First-principles data

Task: estimate the WC result for Heusler-type trimanganese silicide (remark: doubtful).
Answer: magnetic moment 0.29 μB per atom

Q: What does r2SCAN meta-GGA give for the (10-10) D019 Ir3W surface (4.8 Å thick film)?
A: The average nearest-neighbor distance ⟨d_NN⟩ is 2.629 Å, the film thickness measured between the outermost atomic centers is 2.989 Å and the shortest interatomic distance is 2.613 Å.

Q: What does SevenNet-l3i5 (machine-learned potential) give for a neutral vacant Rh site (VRh) (next to 3 Sn and 6 U) in SnRhU (space group #189) (supercell size: 27 atoms, reference: pure elements)?
A: The energy of formation is 2.06 eV.

Q: What does r2SCAN+D3(BJ) give for a two-dimensional crystal of GaInSeTe (space group #186) (2 monolayers) (remark: doubtful)?
A: The E_vac − E_VBM is 5.91 eV.

Q: What does r2SCAN-L give for ZnScY2 (space group #99)?
A: The average DOS within approximately ±0.2 eV of the Fermi level is 1.217 states/eV per atom and the average band velocity magnitude at E_F is 2.005 10⁵ m/s.

Task: estimate the WC result for the (010) TiSiGe surface (space group #43) (6.5 Å thick film).
Answer: vacuum work function 3.82 eV

Q: What does r2SCAN+rVV10 give for the (100) RhTa surface (space group #51) (6.8 Å thick film)?
A: The average DOS within approximately ±0.2 eV of the Fermi level is 1.184 states/eV per atom.

Task: estimate the GW (G₀W₀@r2SCAN) result for AlNaSe2 (space group #122).
Answer: calculated energy band gap 4.29 eV